Simulation summary

At the GLLB-SC level, tetragonal Bi4Pt4Ti3 [No. 121] shows a hole conductivity effective mass (directional harmonic mean) of 0.575 mₑ. At the AM05 level, orthorhombic Zn4SSe3 [No. 38] (uniaxial strain ∥ [010]: -0.5%) shows a hole conductivity effective mass (directional harmonic mean) of 0.272 mₑ. According to HISS, triclinic C3H3N7S3 [No. 2] (at a pressure of 4.5 GPa) (remark: doubtful) has a hole conductivity effective mass (directional harmonic mean) of 1.989 mₑ. At the r2SCAN+rVV10 level, trigonal Ga2P2SnO8 [No. 147] shows a hole conductivity effective mass (directional harmonic mean) of 1.821 mₑ. According to r2SCAN meta-GGA, Na2SrBe2F8 [R-3m] (remark: doubtful) has a hole conductivity effective mass (directional harmonic mean) of 4.137 mₑ. According to r2SCAN+D3(BJ), monoclinic BiBr3 [No. 14] (uniaxial strain ∥ [010]: +1%) (remark: doubtful) has a hole conductivity effective mass (directional harmonic mean) of 2.469 mₑ. At the TASK level, MgAg2GeS4 [I-42m] shows a hole conductivity effective mass (directional harmonic mean) of 0.689 mₑ. At the r2SCAN meta-GGA level, monoclinic Bi2CuF8 [No. 12] (remark: doubtful) shows a hole conductivity effective mass (directional harmonic mean) of 5.622 mₑ. According to TASK, tetragonal NbNaO3 [No. 99] (under +5.4% shear between [001] and [110]) (remark: doubtful) has a hole conductivity effective mass (directional harmonic mean) of 1.489 mₑ. At the r2SCAN+D3(BJ) level, monoclinic C10H4Cl2N4Se4 [No. 14] shows a hole conductivity effective mass (directional harmonic mean) of 1.648 mₑ. At the r2SCAN meta-GGA level, ScAgSe2 [P-3m1] (+2.25% biaxial strain in the (10-10) plane) shows a hole conductivity effective mass (directional harmonic mean) of 0.296 mₑ, an elastic strain energy of 6.941 meV/atom and an average of the two in-plane principal stresses (tension taken as positive) of 2.116 GPa. At the SCAN+rVV10 level, hexagonal Na3Sr3Sb2Bi [No. 189] shows a hole conductivity effective mass (directional harmonic mean) of 0.286 mₑ. According to r2SCAN meta-GGA, orthorhombic AlGaSc3Sb5 [No. 44] has a hole conductivity effective mass (directional harmonic mean) of 0.746 mₑ. According to DFT (PBEsol), monoclinic SnSi4O9 [No. 5] has a hole conductivity effective mass (directional harmonic mean) of 2.832 mₑ, a G_VRH of 65.26 GPa, a VRH-averaged elastic modulus E of 166.8 GPa, a Hill-averaged Poisson ratio of 0.278 and an aggregate compressional wave velocity VP of 7.285 km s⁻¹. According to r2SCAN+SOC, Ga3AlBP5 [R3m] has a hole conductivity effective mass (directional harmonic mean) of 0.267 mₑ. According to rVV10, triclinic C2H6N10O2 [No. 2] ((001) in-plane biaxial strain of -2%) (remark: doubtful) has a hole conductivity effective mass (directional harmonic mean) of 3.385 mₑ. According to r2SCAN meta-GGA, rhombohedral Al7As4Sb3 [No. 146] (uniaxial strain ∥ [0001]: +1.6%) has a hole conductivity effective mass (directional harmonic mean) of 0.249 mₑ, an elastic strain energy of 2.418 meV/atom and an axial stress under uniaxial loading (tensile positive) of 1.897 GPa. At the HLE17 level, rhombohedral COTe [No. 160] (remark: doubtful) shows a hole conductivity effective mass (directional harmonic mean) of 2.444 mₑ. According to WC, tetragonal CdCu2SiS4 [No. 121] has a hole conductivity effective mass (directional harmonic mean) of 0.503 mₑ. At the DFT-LDA level, orthorhombic SiCl2F3I [No. 64] (at a pressure of 2 GPa) shows a hole conductivity effective mass (directional harmonic mean) of 1.109 mₑ. According to DFT (PBEsol), YbSbO4 [I41/amd] (remark: 4f levels left out) has a hole conductivity effective mass (directional harmonic mean) of 1.683 mₑ, a G_VRH of 48.36 GPa, a VRH-averaged elastic modulus E of 130.4 GPa, a c11 of 236.3 GPa and a c12 of 63.75 GPa. According to DFT (PBEsol), rhombohedral AlInZn3S6 [No. 146] has a hole conductivity effective mass (directional harmonic mean) of 0.623 mₑ. According to DFT (PBEsol), monoclinic TaBiPb2O6 [No. 12] has a hole conductivity effective mass (directional harmonic mean) of 0.473 mₑ, a G_VRH of 32.78 GPa, a VRH-averaged elastic modulus E of 90.65 GPa, a Hill-averaged Poisson ratio of 0.383 and an aggregate compressional wave velocity VP of 4.141 km s⁻¹. According to HSE12, tetragonal CSe2 [No. 136] (remark: doubtful) has a hole conductivity effective mass (directional harmonic mean) of 0.910 mₑ.